- TaNb5Bi6 [Cm]: LDA formation energy 0.26 eV/atom
- GeIn₂S₂Te₂, two-dimensional (2D) nanosheet: LDA mean distance to the nearest neighbour 2.666 Å, height between the outermost atoms 9.765 Å, lattice constant a 3.920 Å, mean distance from the In site to its 3 nearest neighbours 2.570 Å
- Li₂NiHfS₄ [P2/m]: GGA-PBE (remark: doubtful: the gap is so narrow that the bands may be crossed or inverted) computed smallest direct gap 0.182 eV
- MgCdGeSiO6 [R3], -1.5% biaxial strain in the (0001) plane: r²SCAN lattice constant a 4.875 Å, lattice constant c 14.37 Å, density 5.616 g/cm³, mean distance to the nearest neighbour 1.859 Å, shortest distance from Mg to its first shell of neighbours 2.026 Å, longest distance from Mg to its first shell of neighbours 2.217 Å
- Ti₂Fe₄SnC [R-3m]: GGA-PBEsol lattice constant a 4.062 Å, lattice constant c 19.34 Å, density 8.106 g/cm³, mean distance to the nearest neighbour 2.194 Å
- wurtzite AlN [P63mc]: GW (G₀W₀@PBE) computed smallest direct gap 5.595 eV; vs measured: band gap 6.2 eV (wurtzite, 298 K)
- pyrochlore Lu₂Mn₂O₇: HSE03 computed band gap 2.62 eV
- PbSnNF, two-dimensional (2D) nanosheet, -1.2% equibiaxial in-plane strain: GGA-PBE (remark: doubtful) ionization energy 5.11 eV
- InAl₂P₃ [Pmm2], ε_[010] = +2%, uniaxial: r²SCAN longest distance from P to its first shell of neighbours 2.554 Å, mean transverse strain -0.531 %
- MoSe₂, two-dimensional (2D) nanosheet: PET-MAD-S 1.6 (machine-learned potential) lowest optical phonon at the zone centre (negative if imaginary) 145.8 cm⁻¹
- AuCuSn₂ [P-6m2]: MACE-MPA-0 (machine-learned potential) formation energy -0.11 eV/atom
- Mn₂Fe₃Ni₅ [P2/m]: MEAM (force field) (remark: doubtful: it relaxed to a cell whose proportions differ from the given one's by over 8%) lowest optical phonon at the zone centre (negative if imaginary) -44.18 cm⁻¹
- GaAl₂N₃ [Cm], Cm ordering, 50% unlike pairs: GGA-PBEsol volume 10.8 Å³/atom
- WMo [Cmmm], -4.5% (001) biaxial strain: EAM (force field) lowest optical phonon at the zone centre (negative if imaginary) 134.4 cm⁻¹
- VNbO4 [Pc]: GGA-PBEsol shortest distance from V to another atom 1.928 Å
- TiTaNbCo₉ [P4mm], -0.8% (100) biaxial strain: GGA-PBE lattice constant c 10.73 Å, density 10.09 g/cm³, mean distance to the nearest neighbour 2.524 Å, shortest distance from Ta to its first shell of neighbours 2.540 Å, longest distance from Ta to its first shell of neighbours 2.577 Å, strain normal to the (100) plane 0.778 %
- MgCdZn₆S₈ [P-42m]: PBE+D3(BJ) formation energy -0.92 eV/atom
- CsTlSn₂Cl₆ [P4/mmm]: PET-OMat-S (machine-learned potential) lowest optical phonon at the zone centre (negative if imaginary) -38.22 cm⁻¹
- Co₃NiAl₄ [R3]: PET-OMat-S (machine-learned potential) volume 12.2 Å³/atom
- Ti3NbCo8 [P-4m2], -2% uniaxial strain along [110]: PET-OMat-S (machine-learned potential) energy relative to the unstrained cell 3.327 meV/atom, uniaxial stress, positive in tension -4.371 GPa
- Mg₂SnSiSb₄ [I-4]: SevenNet-0 (machine-learned potential) elastic constant C44 11.75 GPa
- Pb2CaMoO6 [Fm-3m]: HSE06@PBE computed band gap 3.50 eV
- BeZnSeTe [P3m1]: GGA-PBE bulk modulus 56 GPa
- La₃Si₂ [P4/mbm], -1.5% (110) biaxial strain, out-of-plane dimension fixed: GGA-PBE mean distance to the nearest neighbour 2.883 Å, shortest distance from Si to its first shell of neighbours 2.420 Å, longest distance from Si to its first shell of neighbours 2.455 Å
- CaZnSeTe [P3m1]: MACE-MPA-0 (machine-learned potential) bulk modulus 35 GPa
- InGa₂N₂As [P3m1]: GGA-PBEsol volume 16.2 Å³/atom
- SiC [P6₃/mmc]: r²SCAN (remark: doubtful: it includes the strain energy of another functional's geometry) energy relative to the P3m1 structure 862.3 meV/atom
- cubic CoZrF₆: MACE-MPA-0 (machine-learned potential) bulk modulus 82 GPa
- LaMn2Ge2 [I4/mmm], +1.12% shear strain between [001] and [100]: PET-OMat-S (machine-learned potential) energy relative to the unstrained cell 0.548 meV/atom, shear stress 0.837 GPa
- MgInAlO₄ [Imma], ε_[001] = +2%, uniaxial: BLYP volume 12.1 Å³/atom
- HfTi₂NbO₈ [Cmmm]: GGA-PBEsol density 6.111 g/cm³, mean distance to the nearest neighbour 1.991 Å, lattice constant a 6.625 Å, lattice constant b 6.659 Å, lattice constant c 6.100 Å, mean distance from the Nb site to its 6 nearest neighbours 2.000 Å
- Ta₄S₃Se₅ [Pm], -0.5% (001) biaxial strain: PBE+D3(BJ) lattice constant a 5.822 Å, lattice constant b 3.359 Å, lattice constant c 12.54 Å, density 8.225 g/cm³, mean distance to the nearest neighbour 2.512 Å, shortest distance from S to its first shell of neighbours 2.449 Å